K3BiO4 (110) (#2) (7.6 Å thick) was studied in GGA-PBEsol, where its surface energy equals 0.41 J/m2.

Within GGA-PBEsol, Fe3B2 (Immm) is found to have a net moment of 1.01 μB/atom.

Within PBEsol0, N substituting for P (next to 4 Ga) in InGa3P4 (Amm2) (1 in 16) is found to have a theoretical widest gap near the Fermi level of 1.530 eV and a theoretical gap between filled and empty levels of 1.530 eV.

Within MS-B86bl, TaNb2MoW2 (#12) (remark: doubtful: it includes the strain energy of another functional's geometry) is found to have an energy of mixing from TaNb2Mo3 and TaNb2W3 in the P2/m structure of -2.338 meV/atom.

Lu2MoO6 (101) (#121) (3.9 Å thick) was studied in HSE06, where its mean distance to the nearest neighbour equals 1.906 Å, its distance between the film's outermost nuclei equals 2.391 Å and its shortest distance between two atoms equals 1.755 Å.

Within HSEsol, SrMnPdAs2 (#119) is found to have a largest spin moment on one atom of 4.144 μB.

A (11-20) film of Fe6Co (about 10 Å thick ({321} on the underlying cubic axes)) was studied in HSE06, where its density of states within about 0.2 eV of the Fermi level equals 0.345 states/eV per atom, its spin polarisation near the Fermi level equals -30.51 % and its largest spin moment on one atom equals 3.178 μB.

TiPtO4 (110) (#109) (13.8 Å thick) was studied in BEEF-vdW, where its electron affinity equals 6.79 eV.

Within HSE12s, neutral Vac_Pt (site 2 of 3) in Pt3B (#17) (calculated in a cell of 32 atoms) is found to have a density of states within about 0.4 eV of the Fermi level of 0.340 states/eV per atom.

Within r²SCAN, F_N in TiZrCN (#160) (1-in-7 replacement) is found to have a density of states within about 0.4 eV of the Fermi level of 0.294 states/eV per atom.

A sheet of Sn2Ge2S3Se5 (Pm) (2 layers) was studied in rVV10, where its cleavage energy equals 0.39 J/m2.

ZnSnBi2 (I-42d) was studied in HSE12s, where its theoretical band gap equals 0.00 eV.

A neutral Ta vacancy (next to 4 Ir, 4 Rh and 4 Ta) in Ta3IrRh2 (P4/mmm) (24-atom cell) was studied in r²SCAN, where its density of states within about 0.4 eV of the Fermi level equals 0.715 states/eV per atom.

Within HSEsol, Ni6TiSiGe3 (P-6m2) is found to have a density of states within about 0.4 eV of the Fermi level of 0.374 states/eV per atom and an energy of mixing from Ni6TiGe4 and Ni6TiSi4 in the P-6m2 structure of -14.34 meV/atom.

Within GGA-PBEsol, a neutral Sn vacancy in Sc5Sn3 (P63/mcm) (32-atom cell) is found to have a density of states within about 0.4 eV of the Fermi level of 0.886 states/eV per atom.

Within GGA-PBEsol, Mg2CdSe3 (010) (#9) (19.0 Å thick) is found to have a theoretical smallest direct gap of 2.001 eV.

Within HSE12, a two-dimensional crystal of ordered SnSSe0.5Te0.5 (#6) (1L nanosheet) is found to have a theoretical band gap of 0.69 eV.

Sn3S4Se2 (P3m1) was studied in DD-PBE0, where its theoretical widest gap near the Fermi level equals 1.647 eV and its theoretical gap between filled and empty levels equals 1.647 eV.

P_C (site 4 of 4) in Ta4V3C7 (#166) (14.3% P doping) was studied in PBEsol+DMFT, where its largest lasting moment of a d shell in the paramagnet equals 0.287 μB and its largest instantaneous moment of a d shell equals 1.810 μB.

Within GFN1-xTB (tight binding), Sn2Si3Ge (#4) (remark: doubtful: the cell and its end members may not have kept one structure) is found to have an energy of mixing from SiGe and SnSi in the P21 structure of 17.03 meV/atom.

A neutral Zr vacancy (next to 1 La and 11 Zr) in LaZr8 (I4/mmm) (27-atom cell) was studied in r²SCAN, where its mean outward shift of the defect site's first shell of neighbours equals -0.142 Å and its largest shift of a host atom equals 2.148 Å.

Nb3IrPt2 (101) (#123) (5.5 Å thick) was studied in BLYP (remark: doubtful: it includes the strain energy of another functional's geometry), where its surface energy equals 1.79 J/m2.

Co substituting for Cu in NiCu2Al3 (P4/mmm) (1 in 8) was studied in HSE06, where its substitution energy equals -0.54 eV.

Within r²SCAN, As_Ge (site 1 of 11) in ordered Ge0.6875Si0.3125 (#1) (1-in-44 replacement) is found to have a lattice constant a of 3.962 Å, a lattice constant b of 6.873 Å, a lattice constant c of 13.11 Å, a mean distance from the doped site to its 4 nearest neighbours of 2.488 Å and a change in volume per atom of 0.382 %.